Calculated properties

Task: estimate the DFT (PBEsol) result for HfAl (P-6m2) (+2% uniaxial strain along [1-100]).
Answer: mean transverse strain -0.686 %

Q: What does DFT (PBE) give for In5AlP6 (P-4m2) (+2.4% uniaxial strain along [001])?
A: The mean transverse strain is -0.799 %.